With optB88-vdW//rev-vdW-DF2, we obtain for HCOO(ads) on Ir(111) with an initial acetylacetonate coverage of 1.9 per nm² (1.61 nm² cell, acac: acetylacetonate) (remark: the same calculation in rev-vdW-DF2 missed its lab check on clean surfaces) a reaction energy to form it from the gases H2O, CH4 and H2 of 0.87 eV.